- beta-Ga2O3 (C2/m), Os on Ga's site, charge +1, spin 1, on the Ga site with 6 O at a mean 2.00 Å, about Cs symmetry, nucleus: Os with 6 O at 1.96 to 2.06 Å, part of the defect and with the most spin: DD-PBE0 on HSE06 geometries (remark: transition-metal guests' couplings missed their lab check; much of the isotropic part may be the PAW potential's error; the PAW potential made test molecules' isotropic parts too large; the orbital term is left out, and may be large; the isotropic part lacks core polarization) ¹⁸⁹Os isotropic hyperfine coupling constant -389 MHz